Simulation summary

DFT-r2SCAN predicts that lithium aluminium oxide (LiAlO₂) (I4₁/amd) has an effective mass of electrons of 0.47 mₑ.
DFT-r2SCAN predicts that ScAlGe₂ (I4/mmm) has a cell volume per atom of 17.7 Å³ per atom.
DFT-r2SCAN gives Ti₂CoGa₃ (P6₃/mmc) a V_zz(Ti) of 0.78 ×10²¹ V/m², an asymmetry parameter of the electric field gradient at Ti of 0.00, a Ti quadrupolar coupling magnitude of 4.67 MHz, a maximum titanium nuclear quadrupole resonance (NQR) frequency of 1.00 MHz, a V_zz(Co) of 1.18 ×10²¹ V/m² and an asymmetry parameter of the electric field gradient at Co of 0.00.
DFT-r2SCAN gives Y₅Ir₄Zn (P4/mmm) an interband ε_2 at 3 eV of 8.5 and an interband ε_2 at 5 eV of 12.